Computed values

| Compound | System | Theory | Remark | Position of the +2/0 charge transition level relative to the valence-band maximum of 4H-SiC [eV] |
|---|---|---|---|---|
| C interstitial near the SiO$_{2}$/4H-SiC(1$\bar{1}$00) interface | 1.0 Å into the amorphous SiO2 from interface 2, bonded to 1 C + 1 O at charge +2, bonded to 1 C + 1 O + 1 Si at charge -2 | TASK | one site in one model; includes a wider rearrangement of the stack; the defect moves or rebonds away from this site; not converged with the cell's size; the same calculation in HSE06 missed its lab check | 0.01 |